DFT results

formula & case & theory & remark & result \\
\hline
SiHCl3 on the clean wurtzite ZnO(10-10) surface & molecularly adsorbed at 0.75 per nm² & r²SCAN+rVV10 & at best metastable, as a reacted form is lower in r2SCAN+rVV10 & shortest bond from adsorbate Cl to surface Zn 2.32 Å; shortest bond from adsorbate Si to surface O 1.65 Å; shortest bond from adsorbate H to surface Zn 1.65 Å; largest change in Si-Cl bond length on adsorption 0.332 Å; largest change in Si-H bond length on adsorption 0.222 Å \\
hydroxylated monoclinic HfO2(001), with 7.6 bridging OH per nm² & reaction O-H* + Ta(NtBu)(NEt2)3 → O-Ta(NtBu)(NEt2)2* + HNEt2 (first ligand exchange), 1.06 nm² cell & RPBE//r²SCAN+rVV10 & r2SCAN+rVV10 missed its lab check on barriers; a lower path may exist; crowded by its periodic images & activation barrier (from the adsorbed state) 1.31 eV; transition-state energy (relative to the separated reactants) 2.40 eV; reverse barrier (from the adsorbed products) 0.86 eV \\